crystal & symmetry & system & theory & remark & result & experimental value \\
\hline
HfZr3C2N2 & Cmmm & 1 + 1 superlattice & DFT-r2SCAN & - & volumetric mass density 8.430 g/cm3; average nearest-neighbor distance ⟨d$_{NN}$⟩ 2.302 Å; lattice parameter along the a axis 6.557 Å; cell length b 9.250 Å; c-axis length 3.275 Å; mean N–neighbor distance (6 nearest neighbors) 2.316 Å & - \\
Nb$_6$InPt & P$\bar{4}$m2 & periodic 2/2 multilayer & SevenNet-l3i5 (machine-learned potential) & - & formation energy from the elements -0.20 eV atom⁻¹ & - \\
wurtzite gallium nitride & P6$_3$mc & - & DFT-PBEsol & - & lattice parameter along the a axis 3.183 Å; c-axis length 5.186 Å; volumetric mass density 6.112 g/cm3; average nearest-neighbor distance ⟨d$_{NN}$⟩ 1.946 Å; mean Ga–neighbor distance (4 nearest neighbors) 1.948 Å & a = 3.19, c = 5.189 Å (wurtzite, 298 K), density = 6.1 g/cm³ (298 K) \\
LiScSeS & P3m1 & periodic 2/2 multilayer & DFT-PBEsol & doubtful: differences from other cells or methods may come from unequal k-meshes, smearings or other settings & m$_e$* 1.14 m_e & - \\
cobalt chloride & - & nanosheet, bilayer, 0° twist, Cl atop Cl & DFT (LDA) & - & calculated band-gap energy 0.00 eV & - \\
InGaSeTe & - & nanosheet & rev-vdW-DF2 & - & formation energy from the elements -0.30 eV atom⁻¹ & - \\
Sr$_2$HfTaO$_6$ & P4/mmm & periodic 2/2 multilayer & DFT-PBEsol & - & electronic density of states near the Fermi level (within about 0.4 eV) 0.125 states/eV per atom & - \\
lead hafnate & P4mm & - & DFT-PBE & doubtful: it includes the strain energy of another functional's geometry & formation energy from the elements -2.60 eV atom⁻¹ & - \\
Zr$_2$CN & P$\bar{6}$m2 & - & DFT (LDA) & doubtful: it includes the strain energy of another functional's geometry & formation energy from the elements -1.44 eV atom⁻¹ & - \\
CoCu & P4/nmm & periodic 2/2 multilayer & PET-OMat-S (machine-learned potential) & - & Hill-averaged shear modulus G$_H$ 68.38 GPa; Young's modulus (Voigt–Reuss–Hill average) 179.9 GPa; Poisson's ratio ν$_H$ in the Hill approximation 0.315; longitudinal wave velocity of the polycrystalline aggregate 5.316 km/s; polycrystalline transverse sound velocity 2.761 km/s; θ$_D$ from elastic constants 409.5 K & - \\
InAlN$_2$ & Pmc2$_1$ & - & DFT-PBEsol & - & m$_e$* 0.17 m_e & - \\
Cd2PCl & P3m1 & - & DFT-PBEsol & - & formation energy from the elements -0.33 eV atom⁻¹ & - \\